First-principles data

SrThBr6 (Pmma, orthorhombic), free carriers (electrons); r2SCAN with spin–orbit coupling (remark: The electrons are so heavy that they may hop rather than move in bands, which the calculation assumes); Seebeck coefficient at 300 K (doping 1e+18 per cm³) -721 μV/K; Seebeck coefficient at 300 K (doping 1e+19 per cm³) -522 μV/K; Seebeck coefficient at 300 K (doping 1e+20 per cm³) -325 μV/K; Seebeck coefficient at 300 K (doping 1e+21 per cm³) -132 μV/K
BaSrSn (Pnma, orthorhombic); r2SCAN; static permittivity 27.7